interstitially incorporated N2 molecule in amorphous gallium-zinc oxide (Ga:Zn molar ratio of 1:1), charge 0, as an N2 molecule, with N bonded to Zn at 2.42 Å, and N bonded to no metal
functional: r²SCAN
remark: a learned potential made the glass
nitrogen–nitrogen bond length: 1.096 Å
ω_max of the defect (harmonic, host fixed): 2361 cm-1
mean Bader charge on those nitrogen atoms: -0.04 e